{"compound": "Sn3SeS5", "space_group": "P3m1", "system": "+1.5% biaxial strain in the (0001) plane, other dimensions held", "method": "PET-MAD-S 1.6+D3(BJ) (machine-learned potential)", "remark": "without LO-TO splitting", "highest Γ-point phonon frequency [cm^-1]": 355}